ordered InAs0.25P0.75 (P-43m), germanium-for-phosphorus substitution (Ge_{P}), chemically ordered alloy / DD-RSH-CAM (remark: not converged with the cell's size; this method missed its lab check) / transition level above valence band (0/-1) 0.23 eV / transition level below conduction band (0/-1) 0.94 eV
m-HfO2, complex of a hydrogen interstitial defect and a hydrogen interstitial defect (H_{i}–H_{i}), N↑ − N↓ equivalent to 1 μB at q = +1 and 0 μB at q = 0, higher-lying local minimum at q = 0 / HISS (remark: one charge is never the lowest (negative U); this method missed its lab check) / transition level above valence band (+1/0) 6.24 eV / transition level below conduction band (+1/0) 0.34 eV
quartz (SiO2) (P3221), arsenic-for-oxygen substitution (As_{O}) / r2SCAN with HSE06 band edges (remark: an unsure finite-size correction; the carriers may be the host's own; a charge may not be stable; the host's gap may be too narrow; this method missed its lab check) / transition level above valence band (+4/+3) 0.49 eV / transition level below conduction band (+4/+3) 7.30 eV
diamond cubic Si (Fd-3m), interstitial B, net spin 1 μB at charge 0 and 0 μB at charge -1 / DFT (r2SCAN) (remark: one charge is never the lowest (negative U); this method missed its lab check) / transition level above valence band (0/-1) 0.59 eV / transition level below conduction band (0/-1) 0.18 eV [expt.: Si (Fd-3m): defect level below the conduction band = 0.45 eV (for B, interstitial, acceptor, (0/-), negative U), defect level below the conduction band = 0.45 eV (for B, interstitial B, acceptor (-/0), negative-U, two-electron emission, DLTS)]
ZnInGaO4 (R3m), lithium-for-gallium substitution (Li_{Ga}) / hybrid DFT (HSE06) (remark: a charge may not be stable; the carriers may be the host's own; the host's gap may be too narrow) / transition level above valence band (+2/+1) 0.23 eV / transition level below conduction band (+2/+1) 2.83 eV
α-Al2O3, phosphorus-for-oxygen substitution (P_{O}) / hybrid DFT (HSE06) (remark: the host's gap may be too narrow; not checked against measurements) / transition level above valence band (+5/+4) 2.23 eV / transition level below conduction band (+5/+4) 5.88 eV / transition level above valence band (+4/+3) 2.93 eV / transition level below conduction band (+4/+3) 5.18 eV / transition level above valence band (+3/+1) 3.53 eV / transition level below conduction band (+3/+1) 4.58 eV
β-Ga2O3 (C2/m), vacancy of Ga, on the Ga site with 4 O neighbours at a mean 1.84 Å, net spin 1 μB at charge -2 and 0 μB at charge -3, in a metastable form at charge -2 / DFT (r2SCAN) (remark: one charge is never the lowest (negative U); this method missed its lab check) / transition level above valence band (-2/-3) 1.15 eV / transition level below conduction band (-2/-3) 1.87 eV
4H-SiC, tantalum interstitial defect (Ta_{i}), total magnetization (μB): 1 for q = +4, 0 for q = +3 / DFT (r2SCAN) (remark: the same atoms are lower as another defect; an unsure charge correction; one charge would lose its carrier to a band; this method missed its lab check) / transition level above valence band (+4/+3) -0.09 eV / transition level below conduction band (+4/+3) 2.70 eV
cubic BAs (F-43m), sodium-for-boron substitution (Na_{B}) / r2SCAN with HSE06 band edges + a polaron self-interaction correction (remark: may be too deep; a charge may not be stable) / transition level above valence band (-1/-2) 1.60 eV / transition level below conduction band (-1/-2) 0.23 eV
baddeleyite (ZrO2), manganese interstitial defect (Mn_{i}) / DD-RSH-CAM (remark: a lower state may be missing; less sure for a partly filled d or f shell; this method missed its lab check) / transition level above valence band (+3/+2) 3.42 eV / transition level below conduction band (+3/+2) 2.87 eV / transition level above valence band (+2/+1) 4.32 eV / transition level below conduction band (+2/+1) 1.97 eV / transition level above valence band (+1/0) 5.31 eV / transition level below conduction band (+1/0) 0.98 eV
Br_S in free-standing monolayer 2H-MoS2 / dielectric-dependent range-separated hybrid r2SCAN (remark: such values missed their lab check) / transition level above valence band (+1/0) 1.64 eV / transition level below conduction band (+1/0) 1.12 eV / transition level relative to the vacuum level (+1/0) -5.02 eV / transition level above valence band (0/-1) 2.55 eV / transition level below conduction band (0/-1) 0.20 eV / transition level relative to the vacuum level (0/-1) -4.11 eV
wurtzite AlN (P63mc), tungsten-for-aluminum substitution (W_{Al}) / hybrid DFT (HSE06) (remark: spin-orbit coupling matters here, and is left out; less sure for a partly filled d or f shell; the host's gap may be too narrow) / transition level above valence band (+3/+2) 1.66 eV / transition level below conduction band (+3/+2) 3.94 eV / transition level above valence band (+2/+1) 2.26 eV / transition level below conduction band (+2/+1) 3.34 eV / transition level above valence band (+1/0) 4.07 eV / transition level below conduction band (+1/0) 1.53 eV